Simulation summary

According to r²SCAN, Mg2BeO3 [P6_1] has a heat of formation of -2.85 eV/atom.

According to r2SCAN+rVV10, GeSi2P4 [C2/m] has a volume of 21.9 Å³/atom.

According to r²SCAN, the Ta19Ir18Cu3(001) surface [P4/mmm] has a work function of 4.17 eV.

According to GGA-PBEsol, the Ca3CuNi2N3(001) surface [Cccm] has a γ_surf of 1.38 J/m².

At the r²SCAN level, FeNiSi [Pnma] (no spin) shows a heat of formation of -0.17 eV/atom.

According to r²SCAN, TmSc3O6 [I212121] has a density of 5.35 g/cm3 and an energy relative to competing phases of 14 meV atom⁻¹.

At the r2SCAN+rVV10 level, Mg3Sb2As4 [C2/m] shows a heat of formation of -0.36 eV/atom.

At the r2SCAN+DMFT at 600 K with a fixed double counting, paramagnetic level, TiCrMnC [P4/mmm] (double counting: fixed, bands: r2scan, kelvin: 600) shows a DMFT gap in the paramagnetic phase of 0.0 eV, a largest screened local moment along one axis from paramagnetic DMFT of 1.03 Bohr magnetons and a max. local √⟨m_z²⟩ (DMFT) of 2.24 Bohr magnetons.

At the r2SCAN+rVV10 level, Cd2TeSe [P-4m2] shows a heat of formation of -0.61 eV/atom.

At the r2SCAN+rVV10 level, AuAl3S5 [P21/m] (no spin) shows a heat of formation of -1.05 eV/atom.

According to r2SCAN+U, SrCrF5 [P212121] (remark: the magnetic order is undecided) has a maximum magnetic moment on an individual atom of 2.37 Bohr magnetons, a magnetisation μ0M of 0.00 T and an E(lowest non-FM order) − E(FM) of -0.6 meV per magnetic atom.

According to GGA-PBEsol, the (130) surface of CrTi2N3 [Immm] has a γ_surf of 1.46 J/m².

At the r2SCAN+rVV10 level, Ge5OSe4 [P-3] shows a volume of 22.0 Å³/atom.

At the r²SCAN level, the (001) surface of Na2CoAlO4 [Imma] (no spin) shows a γ_surf of 0.94 J/m².

According to r2SCAN+U, CoRuO2(BO3) [P2_1/c] has a volume of 9.7 Å³/atom.

At the r2SCAN+rVV10 level, CaLa2As2Te [P3m1] shows a heat of formation of -1.82 eV/atom.